DFT results

DFT (PBEsol) run on a 6-atom Mn cluster on bare RuO2(110), lowest form found, unreacted with the surface (remark: the same calculation in r2SCAN+rVV10 missed its lab check; a larger cell may hold a lower, longer shape; rests on an intact structure that is metastable against reacting with the surface; the slab's magnetism may be an artefact) finished: Eb/n relative to isolated adatoms (positive = attractive) = 0.21 eV, ΔE for detaching one adatom to infinite separation on the surface = 0.43 eV, E_bind per atom, free-atom reference (positive = stable) = 4.18 eV, dissociation energy into adsorbed 4-atom and 2-atom clusters = 0.46 eV, dissociation energy into adsorbed 3-atom and 3-atom clusters = 0.53 eV